Simulation summary

Hf3TiO8 [I-42m]
functional: G0W0 with the Bethe-Salpeter equation (from r²SCAN)
lowest G₀W₀-BSE excitation energy at Q = 0: 4.93 eV
computed Eb of the optical-gap exciton: 0.87 eV

BaMgO₂ [P3₁21, No. 152]
functional: G0W0 with the Bethe-Salpeter equation (from r²SCAN)
lowest G₀W₀-BSE excitation energy at Q = 0: 5.05 eV
computed Eb of the optical-gap exciton: 0.51 eV